First-principles data

Task: estimate the HSEsol result for SnCdMgO3 [#99].
Answer: calculated minimum vertical band gap 1.677 eV

Task: estimate the PBE result for PbZnTe2 [P3m1].
Answer: harmonic mean of the directional hole effective masses 0.479 m0

Task: estimate the PBE result for Zn3Mg3SSe5 [#8] (+2.25% biaxial strain in (001), no Poisson relaxation).
Answer: harmonic mean of the directional hole effective masses 0.381 m0, E_strained − E_unstrained 8.563 meV per atom and mean in-plane normal stress in the tension-positive convention 2.459 GPa

Q: What does PET-OMat-S (machine-learned potential) give for CoMnGe [#194] (+2% (0001) biaxial strain)?
A: The volume per atom is 13 Å^3/atom.

Task: estimate the MACE-MPA-0 (machine-learned potential) result for In2Fe3Mo3 [#166].
Answer: shear modulus (VRH average) 24.18 GPa, Hill Young's modulus EH 68.85 GPa, single-crystal elastic constant C11 211.4 GPa, single-crystal elastic constant C12 128.6 GPa, single-crystal elastic constant C13 116.7 GPa and single-crystal elastic constant C33 211.4 GPa

Q: What does PBEsol give for NiHfSi2 [#31] (+2.25% biaxial strain in (001), no Poisson relaxation)?
A: The calculated energy gap is 0.0 eV.

Q: What does PBE+D3(BJ) give for Mo3WS6Se2 [#25]?
A: The harmonic mean of the directional hole effective masses is 0.766 m0.

Q: What does MACE-MPA-0 (machine-learned potential) give for Au2GeO2 [#15]?
A: The wavenumber of the lowest-lying optical phonon at the Brillouin zone centre (negative if imaginary) is 34.92 cm⁻¹.